DFT results

According to LAK on r2SCAN geometries, an O atom (bonded to 2 In and 1 Ga; 2.63 Å from the defect) at an O vacancy with one H 2.3 Å away (charge -1; as H on metal; the missing O was bonded to 3 In; the metals nearest to the vacant site are In at 1.5 Å, In at 1.9 Å, In at 2.3 Å, In at 3.1 Å and In at 3.5 Å) in amorphous oxide with a metal composition of In:Ga:Zn = 10:1:1 (remark: such values missed their lab check; a learned potential made the glass; it may ionize in a larger cell; metals trap two of the electrons, and in HSE06 such forms are almost never as stable as charge +1) has a ¹⁷O quadrupole coupling constant (C_Q) of -4.31 MHz.
At the r2SCAN level, an O atom (neighbours Ga at 1.82 Å (which has 4 O), Ga at 1.86 Å (4 O), Ga at 1.95 Å (6 O); 3.97 Å from the defect) at interstitial H (charge -1; as H on metal; nearest metals Ga at 1.5 Å, Ga at 2.5 Å, Ga at 2.8 Å, Ga at 3.2 Å and Ga at 3.4 Å) in amorphous Ga2O3 (remark: such values missed their lab check; a learned potential made the glass; usually not the lowest form at this charge) shows a ¹⁷O quadrupole coupling constant (C_Q) of 5.65 MHz and an asymmetry η<sub>Q</sub> of the quadrupole coupling tensor of 0.39.
According to r2SCAN with semicore states, an O atom (bonded to 1 In and 2 Ga at 1.86 to 2.24 Å) in amorphous oxide with a metal composition of In:Ga:Zn = 2:3:1 (undefected host, quenched structure no. 4) (remark: such values missed their lab check; a learned potential made the glass) has a ¹⁷O quadrupole coupling constant (C_Q) of 5.75 MHz.
According to r2SCAN, an O atom (bonded to 2 In and 1 Ga; 2.60 Å from the defect) at interstitial H (charge -1; as H on metal; nearest metals In at 1.9 Å, In at 2.3 Å, Ga at 3.0 Å, Ga at 3.1 Å and In at 3.2 Å) in amorphous In-Ga oxide (In:Ga = 2:1) (remark: such values missed their lab check; a learned potential made the glass; usually not the lowest form at this charge) has a ¹⁷O quadrupole coupling constant (C_Q) of 4.04 MHz and an asymmetry η<sub>Q</sub> of the quadrupole coupling tensor of 0.29.
According to r2SCAN with semicore states, an O atom (bonded to 2 Ga and 2 Zn at 1.85 to 2.08 Å) in amorphous GaZnO_x (Ga/Zn = 1/1) (undefected host, quenched structure no. 4) (remark: such values missed their lab check; a learned potential made the glass) has a ¹⁷O quadrupole coupling constant (C_Q) of 2.07 MHz.
At the LAK on r2SCAN geometries level, an O atom (bonded to 1 In and 2 Ga; 3.94 Å from the defect) at interstitial H (charge -1; as H on metal; nearest metals Ga at 1.5 Å, In at 2.3 Å, Ga at 3.4 Å, Ga at 3.7 Å and Zn at 3.8 Å) in amorphous In-Ga-Zn oxide (In:Ga:Zn = 3:2:1) (remark: such values missed their lab check; a learned potential made the glass; usually not the lowest form at this charge; includes a lasting rearrangement of the glass) shows a ¹⁷O quadrupole coupling constant (C_Q) of 4.54 MHz.
According to HSE06 on r2SCAN geometries, an O atom (bonded to 1 Ga and 2 Zn; 3.12 Å from the defect) at an O vacancy (charge +2; the missing O was bonded to 4 Zn; nearest metals Zn at 2.3 Å, Zn at 2.4 Å, Zn at 2.4 Å, Zn at 3.3 Å and Zn at 3.4 Å) in glassy InGaZnO<sub>4</sub> (remark: such values missed their lab check; a learned potential made the glass) has a ¹⁷O quadrupole coupling constant (C_Q) of 4.87 MHz.
At the HSE06 on r2SCAN geometries level, an O atom (bonded to 2 Ga and 2 Zn; 3.80 Å from the defect) at an O vacancy with one H 3.0 Å away (charge -1; as H on metal; the missing O was bonded to 1 In and 2 Zn; the metals nearest to the vacant site are In at 1.5 Å, Zn at 1.7 Å, Zn at 2.6 Å, Ga at 3.1 Å and Zn at 3.1 Å) in amorphous oxide with a metal composition of In:Ga:Zn = 1:1:4 (remark: such values missed their lab check; a learned potential made the glass; metals trap two of the electrons, and in HSE06 such forms are almost never as stable as charge +1) shows a ¹⁷O quadrupole coupling constant (C_Q) of -2.74 MHz.
At the r2SCAN level, an O atom (bonded to 1 In and 2 Zn; 2.02 Å from the defect) at interstitial H (charge -1; as a hydroxyl; nearest metals Zn at 2.4 Å, Zn at 2.5 Å, Zn at 2.6 Å, Zn at 2.8 Å and In at 3.3 Å) in amorphous In-Zn oxide (In:Zn = 1:1) (remark: such values missed their lab check; a learned potential made the glass; it may ionize in a larger cell; metals trap two of the electrons, and in HSE06 such forms are almost never as stable as charge +1) shows a ¹⁷O quadrupole coupling constant (C_Q) of 4.01 MHz and an asymmetry η<sub>Q</sub> of the quadrupole coupling tensor of 0.44.
According to r2SCAN, an O atom (bonded to 1 In and 3 Zn; to 2 In and 2 Zn without the defect; 1.75 Å from the defect) at interstitial H (charge -1; as a hydroxyl; nearest metals Zn at 2.4 Å, Zn at 2.4 Å, In at 2.6 Å, In at 2.7 Å and Zn at 2.7 Å) in amorphous InZnO_x (In/Zn = 1/2) (remark: such values missed their lab check; a learned potential made the glass; it may ionize in a larger cell; metals trap two of the electrons, and in HSE06 such forms are almost never as stable as charge +1; includes a lasting rearrangement of the glass) has a ¹⁷O quadrupole coupling constant (C_Q) of 1.22 MHz and an asymmetry η<sub>Q</sub> of the quadrupole coupling tensor of 0.60.
According to HSE06 on r2SCAN geometries, an O atom (bonded to 3 Ga; 3.36 Å from the defect) at an O vacancy (charge 0; the missing O was bonded to 3 Ga; nearest metals Ga at 1.5 Å, Ga at 1.6 Å, Ga at 2.3 Å, In at 3.5 Å and Ga at 3.7 Å) in amorphous InGaO_x (In/Ga = 1/5) (remark: such values missed their lab check; a learned potential made the glass) has a ¹⁷O quadrupole coupling constant (C_Q) of 6.26 MHz.
At the r2SCAN level, an O atom (bonded to 4 Zn; 2.96 Å from the defect) at an O vacancy holding two H (charge +2; as one H on metal and a hydroxyl; the missing O was bonded to 4 Zn; nearest metals Zn at 1.7 Å, Zn at 2.0 Å, Zn at 2.2 Å, Zn at 2.6 Å and In at 3.1 Å) in amorphous InZnO_x (In/Zn = 1/5) (remark: such values missed their lab check; a learned potential made the glass; includes a lasting rearrangement of the glass) shows a ¹⁷O quadrupole coupling constant (C_Q) of -1.43 MHz and an asymmetry η<sub>Q</sub> of the quadrupole coupling tensor of 0.76.
According to LAK on r2SCAN geometries, an O atom (bonded to 2 In and 1 Ga at 1.91 to 2.16 Å) in amorphous oxide with a metal composition of In:Ga:Zn = 1:4:1 (undefected host, quenched structure no. 4) (remark: such values missed their lab check; a learned potential made the glass) has a ¹⁷O quadrupole coupling constant (C_Q) of 3.54 MHz.
According to LAK on r2SCAN geometries, an O atom (bonded to 4 In; to 3 In without the defect; 3.45 Å from the defect) at an O vacancy holding one H (charge -1; as H on metal; the missing O was bonded to 3 In; nearest metals In at 1.4 Å, In at 2.2 Å, In at 2.6 Å, In at 3.6 Å and Ga at 3.8 Å) in amorphous In-Ga-Zn oxide (In:Ga:Zn = 4:1:1) (remark: such values missed their lab check; a learned potential made the glass; metals trap two of the electrons, and in HSE06 such forms are almost never as stable as charge +1; includes a lasting rearrangement of the glass) has a ¹⁷O quadrupole coupling constant (C_Q) of 2.85 MHz.
According to LAK on r2SCAN geometries, an O atom (bonded to 3 In and 1 Zn; 3.93 Å from the defect) at interstitial H (charge -1; as a hydroxyl; nearest metals Zn at 2.4 Å, Zn at 2.4 Å, In at 2.6 Å, In at 2.7 Å and Ga at 3.1 Å) in amorphous oxide with a metal composition of In:Ga:Zn = 5:1:6 (remark: such values missed their lab check; a learned potential made the glass; it may ionize in a larger cell; metals trap two of the electrons, and in HSE06 such forms are almost never as stable as charge +1) has a ¹⁷O quadrupole coupling constant (C_Q) of -1.73 MHz.
According to r2SCAN, an O atom (bonded to 2 In and 2 Zn; 3.29 Å from the defect) at an O vacancy (charge 0; the missing O was bonded to 2 In and 2 Zn; nearest metals In at 1.6 Å, Zn at 1.8 Å, In at 2.3 Å, Zn at 2.5 Å and Zn at 3.4 Å) in amorphous oxide with a metal composition of In:Ga:Zn = 2:1:3 (remark: such values missed their lab check; a learned potential made the glass) has a ¹⁷O quadrupole coupling constant (C_Q) of 2.75 MHz and an asymmetry η<sub>Q</sub> of the quadrupole coupling tensor of 0.58.